First-principles data

When Ca2TaO4 (space group I4/mmm) is calculated with PBEsol, the volume is 13.3 Å³/atom.

When GaSn (space group P-6m2) is calculated with MS-PBEl, the formation energy is 0.06 eV/atom.

We ran DD-PBE0 on C2H5N7O4 (space group P21/c) (at 0.5 GPa) and found that its computed band gap is 4.63 eV.

We ran HSE06 on orthorhombic ordered Si0.5Ge0.5S2 (space group #17) and found that its energy relative to the I-4 order is 3.059 meV/atom.

We ran r²SCAN on GaAl3P2As2 (space group Amm2) (-2.4% biaxial strain in the (010) plane) and found that its energy relative to the unstrained cell is 13.92 meV/atom and its mean in-plane stress, positive in tension is -4.366 GPa.

We ran HSE06 on hexagonal BaRh3Zn2 (space group #191) (remark: without LO-TO splitting) and found that its highest zone-center phonon is 261 cm-1.

When rhombohedral CrF6Pb (space group #148) is calculated with PBEsol, the magnetic moment is 0.25 μB/atom.

We ran r²SCAN on TiVN2 (space group R-3m) (-1.5% biaxial strain in the (0001) plane) and found that its volume is 8.9 Å³/atom.

We ran r2SCAN+D3(BJ) on triclinic Hf2PdS6 (space group #2) (remark: doubtful: two programs disagree under rev-vdW-DF2) and found that its hole mass (harmonic mean over directions) is 1.440 m_e.

We ran HSE06 on YLu2TaO7 (space group Cmcm) and found that its lattice constant a is 7.353 Å, its lattice constant b is 10.38 Å, its lattice constant c is 7.409 Å, its density is 8.600 g/cm³, its mean distance to the nearest neighbour is 2.075 Å and its shortest distance from Y to its first shell of neighbours is 2.299 Å.

We ran PBEsol on monoclinic Gd2Mn2O7 (space group #12) and found that its computed band gap is 0.00 eV.

When tetragonal Br2Cl2MgRb2 (space group #139) (lattice fixed to that of Cs2MgBr2Cl2) is calculated with PBEsol, the electron effective mass is 0.37 m_e.